Formula, Space group, Theory, Result
Hf4O, "R-3, #148", r²SCAN, mean Bader basin volume (Hf) 20.3 Å³; mean Bader basin volume (O) 9.9 Å³
Nd4Mg7Ge6, C2/m, r²SCAN, mean Bader basin volume (Nd) 22.6 Å³; mean Bader basin volume (Mg) 7.4 Å³; mean Bader basin volume (Ge) 41.2 Å³
K7Ag3O8, P1, r²SCAN, mean Bader basin volume (K) 20.1 Å³; mean Bader basin volume (Ag) 19.8 Å³; mean Bader basin volume (O) 16.9 Å³
Cl3Cs, "Pnma, #62", r2SCAN+rVV10, mean Bader basin volume (Cs) 36.7 Å³; mean Bader basin volume (Cl) 30.5 Å³